Computed values

K2Na2IO6 (C2/m) was studied in r2SCAN, where its electric field gradient V_zz at K equals -3.72 ×10²¹ V/m², its EFG asymmetry parameter η at the K site equals 0.89, its absolute value of the nuclear quadrupole coupling constant of potassium equals 5.43 MHz, its highest nuclear quadrupole resonance frequency of potassium equals 3.05 MHz, its electric field gradient V_zz at Na equals 1.47 ×10²¹ V/m² and its EFG asymmetry parameter η at the Na site equals 0.16.
Within r2SCAN+U, AgCuF3 (P21/c) is found to have an electric field gradient V_zz at Ag of 7.24 ×10²¹ V/m², an EFG asymmetry parameter η at the Ag site of 0.64, an electric field gradient V_zz at Cu of -21.8 ×10²¹ V/m², an EFG asymmetry parameter η at the Cu site of 0.59, an absolute value of the nuclear quadrupole coupling constant of copper of 116 MHz and a highest nuclear quadrupole resonance frequency of copper of 61.3 MHz.
Within r2SCAN, Li2PbCl4 (I-42d) is found to have an electric field gradient V_zz at Li of -0.077 ×10²¹ V/m², an EFG asymmetry parameter η at the Li site of 0.85, an absolute value of the nuclear quadrupole coupling constant of lithium of 0.075 MHz, a highest nuclear quadrupole resonance frequency of lithium of 0.042 MHz, an electric field gradient V_zz at Pb of 18.4 ×10²¹ V/m² and an EFG asymmetry parameter η at the Pb site of 0.00.
Within r2SCAN+rVV10, K5SrTaP4 (Cc) is found to have an electric field gradient V_zz at Sr of -6.44 ×10²¹ V/m², an EFG asymmetry parameter η at the Sr site of 0.51, an absolute value of the nuclear quadrupole coupling constant of strontium of 47.5 MHz, a highest nuclear quadrupole resonance frequency of strontium of 7.74 MHz, an electric field gradient V_zz at Ta of 3.70 ×10²¹ V/m² and an EFG asymmetry parameter η at the Ta site of 0.73.
Within r2SCAN, Cr5MnSi2 (P-4m2) is found to have an electric field gradient V_zz at Mn of 0.68 ×10²¹ V/m², an EFG asymmetry parameter η at the Mn site of 0.25, an absolute value of the nuclear quadrupole coupling constant of manganese of 5.45 MHz, a highest nuclear quadrupole resonance frequency of manganese of 1.62 MHz, an electric field gradient V_zz at Si of 0.53 ×10²¹ V/m² and an EFG asymmetry parameter η at the Si site of 0.84.
Within r2SCAN, Hf6CrTe2 (P-62m) is found to have an electric field gradient V_zz at Cr of 2.79 ×10²¹ V/m², an EFG asymmetry parameter η at the Cr site of 0.04, an absolute value of the nuclear quadrupole coupling constant of chromium of 10.1 MHz, a highest nuclear quadrupole resonance frequency of chromium of 5.06 MHz, an electric field gradient V_zz at Te of -8.09 ×10²¹ V/m² and an EFG asymmetry parameter η at the Te site of 0.05.
Within r2SCAN, FePt4ZnGa2 (P4/mmm) is found to have an electric field gradient V_zz at Zn of 1.33 ×10²¹ V/m², an EFG asymmetry parameter η at the Zn site of 0.00, an absolute value of the nuclear quadrupole coupling constant of zinc of 3.91 MHz and a highest nuclear quadrupole resonance frequency of zinc of 1.17 MHz.
Ba4SrNb3O12 (Im-3m) was studied in r2SCAN, where its electric field gradient V_zz at Ba equals 4.27 ×10²¹ V/m², its EFG asymmetry parameter η at the Ba site equals 0.00, its absolute value of the nuclear quadrupole coupling constant of barium equals 24.3 MHz, its highest nuclear quadrupole resonance frequency of barium equals 12.2 MHz, its electric field gradient V_zz at Sr equals 0.00 ×10²¹ V/m² and its electric field gradient V_zz at Nb equals -26.3 ×10²¹ V/m².